compound & symmetry & method & result \\
\hline
Ba$_3$YMo$_2$O$_9$ & C2/m & r2SCAN+U & energy separation to the next valence band of the same spin 0.00 eV \\
Sr$_7$Ge$_3$N$_2$ & Cmmm & r²SCAN & density of states at the Fermi level 0.21 per eV per atom \\
K$_2$SrHfH$_8$ & I$\bar{4}$ & r²SCAN & average Bader volume of K 21.5 Å^3; average Bader volume of Sr 20.1 Å^3; average Bader volume of Hf 12.8 Å^3; average Bader volume of H 11.9 Å^3 \\
La4AgAl3 & P4/mmm & r²SCAN & elastic constant C$_{11}$ 69.0 GPa; elastic constant C$_{12}$ 31.7 GPa; elastic constant C$_{13}$ 49.0 GPa; elastic constant C$_{33}$ 60.4 GPa; elastic constant C$_{44}$ 36.5 GPa; elastic constant C$_{66}$ 47.9 GPa \\